Calculated properties

Formula, Symmetry, System, Theory, Work function [eV]
PdPtGe (100), P4/nmm, 9.6 Å thick film, HSE06 hybrid DFT, 4.80